{"compound": "Na2LaBiSeS3", "space_group": "Pm", "method": "LDA", "remark": "doubtful: it includes the strain energy of another functional's geometry", "formation energy referenced to the P2/m phases of Na2LaBiS4 and Na2LaBiSe4 [meV atom⁻¹]": 9.794}